| Compound | Space group | Method | Result |
|---|---|---|---|
| C11H15Cl6NO3 | P21 | r2SCAN+rVV10 | Vzz(N) -7.38 ×10²¹ V/m²; asymmetry parameter η of the N EFG tensor 0.34; absolute value of the nuclear quadrupole coupling constant of nitrogen 3.65 MHz; N NQR frequency ν_NQR (highest line) 3.04 MHz |
| hexagonal Gd2O2S | P-3m1 | DFT (r2SCAN) | per-atom electron population of the occupied Gd(5d) states 1.4; occupied Gd 5d band center relative to the valence band maximum -2.78 eV; per-atom electron population of the occupied Gd(4f) states 7.1; occupied Gd 4f band center relative to the valence band maximum -3.06 eV; per-atom electron population of the occupied O(2p) states 4.8; occupied O 2p band center relative to the valence band maximum -2.52 eV |
| Co6CuP4 | P-6m2 | DFT (r2SCAN) | per-atom electron population of the occupied Co(3d) states 8.0; mean energy of the filled cobalt 3d states measured from the Fermi level -2.37 eV; per-atom electron population of the occupied Cu(3d) states 9.7; mean energy of the filled copper 3d states measured from the Fermi level -3.25 eV; per-atom electron population of the occupied P(3p) states 3.7; mean energy of the filled phosphorus 3p states measured from the Fermi level -5.71 eV |
| PbZrO4 | I41/a | DFT (r2SCAN) | me* (∥ ab) 0.41 mₑ; electron effective mass along c 0.52 mₑ |